Task: estimate the r2SCAN+rVV10 result for C16H22CuN4O10 in P-1.
Answer: total magnetic moment per atom 0.02 Bohr magnetons per atom

Q: What does DFT (r2SCAN) give for ZrNi5Pt6 in Cmmm?
A: The total magnetic moment per atom is 0.43 Bohr magnetons per atom.

Q: What does DFT (r2SCAN) give for In16Fe3La4 in P4/mmm?
A: The total magnetic moment per atom is 0.00 Bohr magnetons per atom.

Task: estimate the DFT (r2SCAN) result for Pt6VY in P4/mmm.
Answer: total magnetic moment per atom 0.00 Bohr magnetons per atom

Task: estimate the DFT (r2SCAN) result for RhK3O4 in P-1.
Answer: total magnetic moment per atom 0.00 Bohr magnetons per atom

Q: What does r2SCAN+rVV10 give for RuCs2Cl4F2 in I4/mmm?
A: The total magnetic moment per atom is 0.00 Bohr magnetons per atom.

Q: What does r2SCAN+rVV10 give for orthorhombic CuGeO3?
A: The total magnetic moment per atom is 0.00 Bohr magnetons per atom.

Q: What does r2SCAN+rVV10 give for C18H14CuN8O8S2 in P-1?
A: The total magnetic moment per atom is 0.02 Bohr magnetons per atom.

Task: estimate the r2SCAN+U result for UAlBa2O6 in Fm-3m.
Answer: total magnetic moment per atom 0.00 Bohr magnetons per atom

Task: estimate the DFT (r2SCAN) result for BaSrCa2Au in P4/mmm.
Answer: total magnetic moment per atom 0.05 Bohr magnetons per atom

Q: What does r2SCAN+rVV10 give for Pu2SbTe in P4/mmm?
A: The total magnetic moment per atom is 2.75 Bohr magnetons per atom.

Q: What does DFT (r2SCAN) give for V15Pt in Pm-3m?
A: The total magnetic moment per atom is 0.00 Bohr magnetons per atom.

Q: What does DFT (r2SCAN) give for AuFe4 in I4/m?
A: The total magnetic moment per atom is 2.29 Bohr magnetons per atom.

Task: estimate the DFT (r2SCAN) result for Ir9FeTi2 in P4/mmm.
Answer: total magnetic moment per atom 0.26 Bohr magnetons per atom

Task: estimate the DFT (r2SCAN) result for Na3In3RhO8 in R-3m.
Answer: total magnetic moment per atom 0.07 Bohr magnetons per atom

Q: What does r2SCAN+U give for PuY3Cs3O8 in R-3m?
A: The total magnetic moment per atom is 0.27 Bohr magnetons per atom.